Simulation summary

We ran PBE on Ni₆PtCoSi₄ (space group Pm) (+1.6% [010] uniaxial strain) and found that its mean atomic volume is 11.6 Å^3/atom. We ran LDA on Ti₂PbEuO₆ (space group I-42m) (remark: doubtful) and found that its density of states N(E) averaged over approximately EF ± 0.2 eV is 0.575 states/eV per atom and its spin polarization P close to the Fermi level is 67.17 %. When B19 TiPd (space group Pmma) (+4.5% uniaxial strain along [010], other dimensions held) is calculated with revPBE, the density of states N(E) averaged over approximately EF ± 0.2 eV is 1.413 states/eV per atom and the avg. Fermi velocity vF is 2.521 10⁵ m/s. When ordered Ga₀.₅Al₀.₅BN₂ (space group Amm2) is calculated with r2SCAN, the hole effective mass mh* harmonically averaged over directions is 0.617 m₀. When SrCaTiMnO6 (space group Pmmm) is calculated with PBE, the max. atomic spin moment ms is 2.585 μ_B. When Zr₅C₂N₃ (space group R-3m) ((0001) plane strained biaxially by +1.2%) is calculated with LDA, the computed bandgap energy is 0.00 eV. We ran LDA on Hg₃SSe₂ (space group P-3m1) and found that its E_form is -0.15 eV atom⁻¹. We ran PBEsol on BiYBa₂O₆ (space group P4/mmm) (ordered, space group P4/mmm, 33% unlike pairs) and found that its ΔE relative to the Fm-3m configuration is 94.27 meV/atom. We ran EAM (force field) on AlCu₂Ni (space group Cmmm) (remark: doubtful: it relaxed to a cell whose proportions differ from the given one's by over 8%) and found that its Hill-averaged shear modulus GH is 23.53 GPa, its VRH Young's modulus is 63.89 GPa, its νH is 0.358, its longitudinal wave speed cL in a polycrystal is 3.926 km/s, its polycrystalline transverse sound velocity is 1.847 km/s and its Debye temperature from elastic wave velocities is 264.5 K. When PbSnGe₂ (space group Pmm2) is calculated with PET-OMAD-S (machine-learned potential), the mean atomic volume is 30.0 Å^3/atom. We ran HSE06@PBE on ordered Ga₀.₇₅Al₀.₂₅As (space group Cm) (+4.5% [001] uniaxial strain) and found that its computed minimum direct band gap is 1.163 eV. When Ga0.75Al0.25As (alloy, F-43m) is measured, the band gap is 1.81 eV (film, 300 K, direct, reflectivity). When ordered Ta₀.₅Nb₀.₅P (space group Imm2) is calculated with PBEsol, the mean atomic volume is 15.5 Å^3/atom.